Calculated properties

elementary step AlH2F* + * → AlH2* + F* on NiAl(100) with Al termination | optB88-vdW//rev-vdW-DF2 (remark: the same calculation in rev-vdW-DF2 missed its lab check) | activation barrier from the adsorbed reactant: 0.37 eV | energy of the transition state relative to the gas-phase reactant: -2.19 eV
clean wurtzite ZnO(10-10) slab, ordered monolayer of the phosphonic acid C11H26NO3P (R-PO(OH)2 → RPO3H* + H*, R = 11-aminoundecyl, H* on a surface anion), molecular coverage 2.39 nm⁻², 2 per periodic cell | optB88-vdW on rev-vdW-DF2 geometries (remark: this kind of calculation missed its lab check; such changes were mostly too negative; protons moved, so the layer isn't quite the equation's product) | change in work function on coating (the step in the vacuum level, with no band bending): -0.09 eV
SiO2 glass with six Si atoms per OH group (represented by Si36O75H6), reaction Si-O + HBr → Si-Br + H-O of one molecule with one Si-O bond, one site chosen for a low-lying TS, d(Si–O) = 1.64 Å, ∠Si–O–Si = 125°, 4 O on the attacked Si, 2 Si on the leaving O | rev-vdW-DF2 on r²SCAN+rVV10 geometries (remark: the same calculation in r2SCAN+rVV10 missed its lab check on reaction energies; the glass is a bond-switching model) | reaction energy (from the free gas and the empty glass, negative if favourable): 0.30 eV
the reaction cyclo[CCH(O)CH2CH2CHCHCH2CH2]* → cyclo[CCH(O)CH2CH2CCHCH2CH2]* + H* on Rh(100) | r²SCAN+rVV10//rev-vdW-DF2 (remark: the same calculation in rev-vdW-DF2 missed its lab check) | activation barrier from the adsorbed reactant: 0.24 eV
VN in Fm-3m, in shear on (001) along [110], other stresses relaxed | DFT-r2SCAN (remark: in r2SCAN the structure is unstable, or nearly so, even before it's strained; run without spin, though a magnetic state lies lower at the highest stress) | strain energy (at 21% shear strain): 138.6 meV/atom | strain energy (at 24.5% shear strain): 182.1 meV/atom | strain energy (at 28% shear strain): 232.2 meV/atom | strain energy (at 31.5% shear strain): 288.4 meV/atom | strain energy (at 35% shear strain): 350.4 meV/atom | strain energy (at 38.5% shear strain): 415.6 meV/atom
β-Si3N4(0001) with 6.0 surface NH2 and 6.0 surface NH species per square nanometre, reaction N-H* + Hf(OMe)4 → N-Hf(OMe)3* + MeOH (first ligand exchange), in-plane supercell area 1.50 nm² | ωB97M-V//r²SCAN+rVV10 (remark: r2SCAN+rVV10 missed its lab check on barriers; the path ends above the lowest product, and the step's own rise may be far lower) | overall barrier (largest rise from any state to a later one, desorption included): 1.35 eV
4H-SiC(0001) with a monolayer of OH (one on each top Si site), C atom (bonded to 3 H and N; one of 8 alike) of intact adsorbed Zr(NMe2)4, adsorbate coverage of 1.02 per nm² | PBEsol ΔSCF on r²SCAN+rVV10 geometries (remark: not checked against measurements; an idealized termination; at best metastable, as a reacted form is lower) | core-level C 1s binding-energy shift (relative to C bonded to 3 H and N in gaseous Zr(NMe2)4, a mean over 8 such atoms): -0.62 eV
diffusion of the interstitial H along the (103)[010] symmetric tilt grain boundary in C11b WSi2 | RPBE (remark: not checked against measurements) | segregation energy from the same defect in bulk WSi2 (negative if bound): -0.18 eV
α-Al2O3 in R-3c, #167, In_Al, spin-polarized, total moment 1 μB at charge state +1 and 0 μB at charge state 0 | HISS (remark: this method missed its lab check) | transition level above valence band (+1/0): 0.66 eV | transition level below conduction band (+1/0): 8.79 eV
α-cristobalite SiO2(101) with single silanols (one OH per surface Si) at 4.9 per nm², reaction O-BiCl2* + Sb(SiMe3)3 → O-BiCl(Sb(SiMe3)2)* + SiMe3Cl (ligand swap with a co-reactant; following O-H* + BiCl3 → O-BiCl2* + HCl; the grafted Bi is bonded to one O of the surface), in-plane supercell area 1.63 nm² | rev-vdW-DF2//r²SCAN+rVV10 (remark: not checked against measurements) | activation barrier (from the adsorbed state): 0.88 eV | transition-state energy (relative to the separated reactants): -0.16 eV | reverse barrier (from the adsorbed products): 0.93 eV | overall barrier (largest rise from any state to a later one, desorption included): 0.88 eV
zircon (ZrSiO4), Va_Zr–H_i complex, charge -1, C1 symmetry, local vibrational mode: the 3rd highest of 3, in a phonon gap | HSE06 at r²SCAN's lattice (remark: its lab check passed, but had no case like this; may lie within the host's longitudinal optical band) | harmonic wavenumber: 728 cm-1
Si(111) surface with all other sites capped by H, band of the Si-Si stretch of SiH3 bonded to Si (mixed with the Si-Si stretch of SiH2 bonded to two Si; motion of the slab's own bonds; one mode per cell) at the reacting site after the step Si2H6(g) → Si2H5* + H* (at two neighbouring top atoms (bare Si and bare Si)), 1.2 nm² per periodic cell | DFT-PBEsol (remark: the product may have lower forms) | mean length of the stretching bonds: 2.340 Å
pristine monoclinic ZrO2(-111), surface Zr atom (bonded to 6 O, and to N of the adsorbate; 1.1 Å below the adsorbate-free surface's top heavy atom) beside intact adsorbed NH3, adsorbate coverage of 0.75 per nm² | r²SCAN ΔSCF on r²SCAN+rVV10 geometries (remark: its lab check passed, but had no case like this; less sure for a transition metal in a compound) | core-level Zr 3d5/2 binding-energy shift (relative to the substrate's own line): 0.19 eV | initial-state part of the Zr 3d5/2 shift (relative to the substrate's own line): 0.12 eV | final-state (screening) part of the Zr 3d5/2 shift (relative to the substrate's own line): 0.07 eV
the gas-phase dissociative ionization e⁻ + Pd(OH)(Me-amd) → Pd(OH)⁺ + Me-amd + 2 e⁻, Me-amd: N,N'-dimethylacetamidinato | B2GP-PLYP-D3(BJ)//ωB97X-D3(BJ) (remark: not checked against measurements) | thermochemical threshold energy at 0 K: 12.20 eV
shorted parallel-plate capacitor made of (0001)-oriented WZ AlN and (101)-oriented, oxygen-terminated RuO2 electrodes, 8 cation planes thick, rutile RuO2 strained to fit the film, single domain, polarized from bottom to top, with one N vacancy in the outermost layer at the bottom interface, one per 50 Å², neutral cell, planes counted from the interface that the polarization points away from | r²SCAN+rVV10 (remark: not checked against measurements; an electrode reconstructed; the defect may be spread over several sites) | defect-induced band shift relative to the Fermi level in cation plane 7: -0.04 eV | defect-induced band shift relative to the Fermi level in cation plane 8: -0.01 eV
a-ZnSnO3, one Ne atom, most stable site in a single supercell, center 2.29 Å from the nearest unperturbed host atom, shortest guest–host distance d(Ne–O) = 2.41 Å | r²SCAN on r²SCAN+rVV10 geometries (remark: not checked against measurements; a learned potential made the glass) | solution energy (from the free gas, negative if bound): 0.61 eV
reaction Ru(Me-amd)2(CO)2* → Ru(Me-amd)2(CO)* + CO* on Ru(0001) precovered with 1.9 Me-amd per nm², 1.59 nm² cell, Me-amd: N,N'-dimethylacetamidinate | RPBE//rev-vdW-DF2 (remark: no saddle, as the path falls straight to the products) | energy of the proposed path's top relative to the gas-phase reactant: 2.12 eV
wurtzite AlN in P63mc, Ca on Al's site next to Ti on Al's site, charge +1, spin 1/2, about C1 symmetry, nucleus: Ti with 4 N at 1.85 to 1.93 Å, part of the defect, 4.76 Å from the atom with the most spin | r²SCAN on HSE06 geometries (remark: not checked against measurements; the sign means little, as η is near 1) | quadrupole coupling eQVzz/h of ⁴⁷Ti: -18.8 MHz
single silicon atom on a perfect, unsupported monolayer of hexagonal BN | RPBE-D3(0) on r²SCAN+rVV10 geometries (remark: r2SCAN+rVV10 missed the one such barrier measured; bonds of the sheet break open; partly strain, at r2SCAN+rVV10's lattice constant) | energy relative to the free atom (at the transition state for passing through): 4.28 eV
cubic Mo3Si in Pm-3n, #223, vacancy-mediated migration of gold, on the Mo sublattice, in a pair with one Mo vacancy | DFT-r2SCAN (remark: this method missed its lab check; an upper bound) | activation energy of diffusion at a fixed vacancy concentration: 1.59 eV
orthorhombic HfO2 in Pca2_1, #29, W_Hf, charge +1, spin 1/2, about C1 symmetry, nucleus: Hf with 7 O at 2.03 to 2.30 Å, 3.93 Å from the atom with the most spin | PBEsol on HSE06 geometries (remark: the electron may be partly the host's own) | net spin on the atom (in its Voronoi cell): 0.007 electrons
monoclinic HfO2(001) between Ti3AlC(001) electrodes, Ti atom (bonded to 2 C at 2.19 to 2.21 Å, 3 Al at 2.64 to 2.93 Å and 1 Hf at 3.23 Å; bonded to the added C; in the electrode's outer plane) at C on O's site (1.5 Å outside the electrode's outer plane) in a stack | LAK ΔSCF on r²SCAN geometries (remark: atoms' shifts narrowly missed their lab check; one small model of the interface; atoms move off their sites; the stack's own moments are left out) | core-level Ti 2p3/2 binding energy (from the Fermi level, calibrated to one measured line): 454.36 eV | core-level Ti 2p binding-energy shift (relative to the mean line inside the electrode without the defect): 0.25 eV
indium gallium oxide (amorphous, 3 In per 1 Ga), In atom (bonded to 5 O; to 6 O without the defect; 2.37 Å from the defect) at an O vacancy (charge 0; the missing O was bonded to 3 In and 1 Ga; nearest metals In at 1.5 Å, In at 2.4 Å, Ga at 2.5 Å, In at 2.6 Å and In at 2.8 Å) | HSE06 on r²SCAN geometries (remark: such values missed their lab check, which had only other elements; a learned potential made the glass; it may ionize in a larger cell; includes a lasting rearrangement of the glass) | quadrupole coupling C_Q of ¹¹⁵In: 223 MHz
indium zinc oxide (amorphous, 2 In per 1 Zn), In atom (bonded to 5 O; 3.28 Å from the defect) at interstitial H (charge -1; as H on metal; nearest metals Zn at 1.9 Å, In at 2.0 Å, Zn at 2.1 Å, Zn at 2.8 Å and In at 3.3 Å) | DFT-r2SCAN (remark: such values missed their lab check, which had only other elements; a learned potential made the glass; usually not the lowest form at this charge) | quadrupole coupling C_Q of ¹¹⁵In: -127 MHz | field-gradient asymmetry η: 0.70